DFT results

At the r2SCAN+rVV10 level, an anatase cell of 8 TiO2 units in which barium replaces 1 of the titanium atoms and 1 oxygen atom is missing (lowest-energy configuration found, zero stress, space group Cm, ideal anatase axes with a ≤ b) (remark: not checked against measurements; the anatase cell is probably only metastable; the anatase cell is partly reconstructed; an anion lies between two sites, so this means little; functionals give different space groups; the cell is polar, so this may be a frozen ferroelectric's response; includes local shifts around the defects) shows a formal-charge ionic polarization of 43.7 μC cm⁻².
At the r2SCAN+rVV10 level, Si(111), with one H on each top Si atom, after adsorbing 6.9 H per nm² (1.15 nm² cell) (remark: a rebuilt layer, which a real surface needn't reach) shows a broken back-bond count per simulation cell of 5.
At the PBEsol on r2SCAN geometries level, an excess Ta atom in non-crystalline TaN (largest-void insertion with ionic relaxation, mean of the per-site values) (remark: the same calculation in r2SCAN missed its lab check; a learned potential made the glass; other atoms move most in some hops; single hops understate the barrier to diffusion) shows a minimum single-hop barrier of 1.97 eV and a transition-state solution energy for the easiest hop, relative to bulk tantalum of 1.86 eV.
At the optB88-vdW//r2SCAN+rVV10 level, the reaction MoCl5 → MoCl4* + Cl* at a full inhibitor layer of acetic acid (bound by AcOH + OH* → C2H3O2* + H2O; 6.7 per nm²), less one molecule per cell, on amorphous HfO2 with 6.7 OH per 100 Å² of surface (supercell area of 1.19 nm²) (remark: not checked against measurements; a higher saddle may lie on the way; an unconfirmed saddle; one patch of a glass that a learned potential made) shows a transition-state energy relative to the separated reactants of 2.12 eV, a barrier height measured from the adsorbed state of 3.61 eV and a ΔE‡ shift of the TS level by the inhibitor (inhibited − uninhibited, best site on each) of 4.49 eV.
According to PBEsol, monoclinic (P21/c) ZrO2 with In on 12.5% of the cation sites and Nb on 12.5% of the cation sites (stress-free, one quasi-random Zr24In4Nb4O64 cell) (remark: not checked against measurements) has a shortest pseudocubic lattice parameter of 5.115 Å, a bpc (apc ≤ bpc ≤ cpc) of 5.198 Å and a long-axis lattice parameter of the pseudocubic cell of 5.292 Å.
At the PBEsol level, v_Si-mediated Ga_Si diffusion in 4H-SiC (path: the lowest for long-range travel within one plane, charge -1) (remark: the pair may not be bound; not checked against measurements) shows a migration barrier of 5.46 eV.
According to transition-state theory on optB88-vdW//r2SCAN+rVV10, MoO2Cl2 adsorbed on a full inhibitor layer of butanal (bound by butanal → C4H7O* + H*; 3.8 per nm²), less one molecule per cell, on bare C54-TiSi2(001) (1.57 nm² cell, gas at 10 Pa) (remark: not checked against measurements; the slab has a lower form; with estimated vibrations) has a log10(equilibrium coverage) of the molecularly adsorbed species at 400 °C, as a fraction of sites and with reactions neglected of 0.0.
At the PBE0-D3(BJ) level, the gas-phase reaction W(O)Me4 → W(O)Me3 + Me shows a bond dissociation enthalpy, ΔH_298 of 183.6 kJ/mol and a reaction entropy at a temperature of 298 K and a pressure of 1 bar of 184 J/(mol K).
At the PBE0-D3(BJ)/SMD//B3LYP-D4 with no outer waters level, the aqueous conversion of [Hf(C6H4O2)(OH)3(H2O)]⁻ (distorted octahedral, singlet, ligand bound by 2 phenolic O) to [Hf(C6H4O2)(OH)3(H2O)2]⁻ (pentagonal bipyramidal, singlet, ligand bound by 2 phenolic O) (balanced by liquid water; ligand, in any protonation state: catecholate) (remark: not checked against measurements) shows a standard Gibbs energy change (ΔG°, 25 °C) of 27.6 kJ/mol.
According to r²SCAN, an O atom (bonded to 2 In and 2 Zn; 3.97 Å from the defect) at interstitial H (charge +1; as a hydroxyl; nearest metals Zn at 2.3 Å, Zn at 2.3 Å, Zn at 2.5 Å, In at 2.6 Å and Ga at 2.9 Å) in amorphous InGaZnO4 (remark: not checked against measurements; a learned potential made the glass; without the cell's charged background, about 0.2 eV higher per unit of positive charge; with the core hole its sign may differ) has an initial-state contribution to the O 1s binding energy shift from the average over O atoms in the defect-free film of 0.73 eV and a defect-induced initial-state shift in the O 1s binding energy of the same atom of 0.14 eV.
According to HSE06-D3(BJ)//r2SCAN+rVV10, the etch reaction HfF4(s) + 2 HCl(g) → HfF2Cl2(g) + 2 HF(g) of HfF4 bulk phase [C2/c] (remark: only r2SCAN+rVV10 has a lab check's verdict) has a total reaction energy per atom removed of 2.63 eV.
According to HSE06, Cr on W's site beside an adatom of H in free-standing monolayer 2H-WSe2 (remark: the same atoms are lower as another defect; such sites, shapes and spins missed their lab check) has a shortest H–Se interatomic distance at charge -1 of 1.49 Å, an out-of-plane height of H above the monolayer's outer atomic plane in the -1 charge state of 1.13 Å, a q_Bader(H), charge state -1 of -0.10 e, a net spin magnetic moment (q = -2) of 3 μB, a shortest Cr–Se interatomic distance at charge -2 of 2.41 Å and a q_Bader(Cr), charge state -2 of 1.10 e.